compound; system; method; remark; fluorine binding energy with respect to interstitial F 5.1 Å into amorphous InGaZnO4 (positive = bound), Fermi level at the conduction-band minimum of amorphous InGaZnO4 [eV]
an O vacancy with added F near the interface of amorphous SiO2 on amorphous InGaZnO4; 1.2 Å into the amorphous InGaZnO4 from interface 2; r²SCAN; "one site in one model; not checked against measurements"; 1.88